Simulation summary

- ordered CoSe₀.₅S₁.₅ (space group Pm), face: (0 0 1): the study of a magnetic slab (r2SCAN) increase in the most magnetic element's local moment at the surface 0.04 Bohr magnetons
- Ti₉Ni₇O₂₄ (space group R3), face: (0 0 1): the study of a magnetic slab (r2SCAN) increase in the most magnetic element's local moment at the surface -0.29 Bohr magnetons
- ordered Ta₀.₇₅Nb₀.₂₅MnCo₂Sb₂ (space group C2): the study of a magnetic slab (r2SCAN) increase in the most magnetic element's local moment at the surface 0.03 Bohr magnetons
- Co₂MnNbSb₂ (space group I4̄2d): the study of a magnetic slab (r2SCAN) increase in the most magnetic element's local moment at the surface -0.04 Bohr magnetons
- ZnMnRbAs₂ (space group Pnma): the study of a magnetic slab (r2SCAN) increase in the most magnetic element's local moment at the surface 0.03 Bohr magnetons